compound & symmetry & case & functional & remark & result \\
\hline
O₄Y₂ & C2/m & - & r2SCANh & - & net magnetic moment 0.0 μB/atom \\
ordered GaSb₀.₁₂₅As₀.₈₇₅ & F4̄3m & - & perturbation theory (r2SCAN) & - & electronic permittivity, as AMSET was given it 12.4 \\
La₃SnTe₂ & C2/c & - & r2SCAN & - & shear modulus 30 GPa; Young's modulus 75 GPa \\
Mg₄Ru₄Y₅ & I4/mmm & - & r2SCAN & - & computed band gap 0.0 eV \\
Na2Ga7Ge & P-4m2 & - & r2SCAN & - & net magnetic moment 0.0 μB/atom \\
Dy₂MnO₆Tc & P2₁/c & temperature: 300 & r2SCAN+U & - & share of the heat-carrying phonons' scattering that is by four-phonon collisions at 300 K by the Boltzmann equation in r2SCAN+U 18.0 %; free path beyond which half of the heat is carried at 300 K by the Boltzmann equation in r2SCAN+U 30.7 nm \\
AlO₆SbSr₂ & I4/m & donors: 5, acceptors: 5, bias: 0.3 & Kwant, on bands from HSE06 with spin-orbit coupling & or less & tunnelling current at a reverse bias of 0.3 V -6 log₁₀ of A/cm²; peak forward tunnelling current -6 log₁₀ of A/cm² \\
ZrSn2Se4 & Pbam & - & AMSET (on HSE06's bands) & - & mobility of electrons in the photodiode 18.5 cm²/(V s); mobility of holes in the photodiode 31.2 cm²/(V s) \\
Ca₃Cu₄Zn₄ & I4̄3m & - & r2SCAN & - & volume 19 Å³/atom \\
GeSSc₂ & I4₁/amd & temperature: 300 & r2SCAN & - & share of the heat-carrying phonons' scattering that is by four-phonon collisions at 300 K by the Boltzmann equation in r2SCAN 10.2 %; free path beyond which half of the heat is carried at 300 K by the Boltzmann equation in r2SCAN 41.6 nm \\
AuKSe₂ & P4/mbm & - & Slack's formula on r2SCAN's elastic constants & - & lattice thermal conductivity at 300 K by Slack's formula 0.878 W/(m K) \\
Mg2VN3 & Cmc21 & - & PBEsol, with HSE06's band energies & - & acoustic phonons' share of the holes' resistance, to the nearest 5% 30 %; momentum relaxation time of holes 22 fs; hole mobility from full matrix elements, along the best axis 29 cm²/(V s); size of the Seebeck coefficient with 10¹⁸ holes per cm³, by that model 600 μV/K; holes' density-of-states mass on HSE06's bands 3.28 mₑ; weighted hole mobility, the mobility times the density-of-states mass to the power 3/2 130 cm²/(V s) \\